Calculated properties

Zn$_2$TeS in No. 122 by r2SCANh (remark: without LO-TO splitting) → highest phonon wavenumber at q = 0 (without LO–TO splitting) 299 cm^-1
La$_3$Lu$_5$Pd$_4$ in No. 25 by DFT-r2SCAN (remark: the magnetic order is undecided) → max. atomic moment 0.18 μ_B, net magnetization 0.02 T, magnitude of the spin polarization at the Fermi level 6 %, E(lowest non-FM order) − E(FM) 0.0 meV per magnetic atom
BaSr$_2$Be$_4$Si$_4$B$_4$O$_{21}$ in No. 31 by DFT-r2SCAN → energy relative to competing phases 37 meV atom⁻¹
LiGa$_2$Ge$_2$ in No. 122 by DFT-r2SCAN → calculated density 4.90 g cm⁻³, energy relative to competing phases 46 meV atom⁻¹, cohesive energy (E$_{coh}$) 3.16 eV/atom, density of states at the Fermi level 0.34 per eV per atom
Sc$_4$Mo$_5$C$_9$ in No. 12 by DFT-r2SCAN → magnetic moment per atom 0.00 μ_B/atom
Ca$_2$GeSe$_3$ in No. 164 by r2SCAN+rVV10 → calculated density 4.36 g cm⁻³, energy relative to competing phases 75 meV atom⁻¹, cohesive energy (E$_{coh}$) 4.33 eV/atom
Pb$_2$GeTa$_4$O$_{13}$ in No. 1, temperature: 300 by Boltzmann equation in PET-MAD, on a structure that the potential relaxed and DFT didn't → wave-like tunneling fraction of κ$_L$ at room temperature from the Boltzmann transport equation with a machine learning potential 31.60 %, relative contribution of four-phonon processes to the scattering of heat-carrying modes at room temperature, from the Boltzmann transport equation with a machine-learned potential 9.2 %, Λ at κ$_{cum}$/κ$_L$ = 0.5 (MLP-based phonon BTE, 300 K) 3.4 nm, lattice thermal conductivity along the a axis at room temperature from the Boltzmann transport equation with a machine learning interatomic potential 1.43 W/m·K, lattice thermal conductivity along the b axis at room temperature from the Boltzmann transport equation with a machine-learning potential 1.73 W/m·K, lattice thermal conductivity κ$_L$ in the c direction at room temperature from the phonon BTE with a machine learning interatomic potential 1.51 W/m·K
KSbSe$_2$ in No. 15 by DFT-r2SCAN → magnetic moment per atom 0.00 μ_B/atom